DFT results

r2SCAN+rVV10 gives the Pb2RbAsBr2 (11-20) surface in P-6m2 (d_slab = 6.4 Å) an ionization potential of 4.61 eV.
rSCAN gives HfSi3O8 in C2/m a theoretical widest gap near the Fermi level of 4.069 eV and a theoretical gap between filled and empty levels of 4.069 eV.
PBE0@PBE predicts that the PbSbS2Br (1 0 0) surface in C2/m (d_slab = 13.7 Å) has a theoretical smallest direct gap of 2.386 eV.
PBE+D3(BJ) gives a 2D sheet of β-gallium(II) sulfide (2 ML) a cleavage energy of 0.30 J/m².
PBE+D3(BJ) predicts that a 2D sheet of ordered In0.5Ga0.5S in R3m (3 ML) (remark: doubtful) has an electron affinity of 5.10 eV.
PBE gives Cd substituting for Al (next to 1 N) in Al3N2P in P3m1 (8.33% Cd) a density of states within about 0.4 eV of the Fermi level of 0.140 states/eV per atom.
revPBE gives a neutral B interstitial in Na3BN2 in P21/c (supercell of 24 atoms) a net spin moment of the cell of 1 μB and a largest spin moment on one atom of 0.102 μB.
PET-OMat-S (machine-learned potential) gives B replacing Si (site 3 of 5) in ordered Ge0.375Si0.625 in P3m1 (1/20 substitution) a substitution energy of 0.76 eV.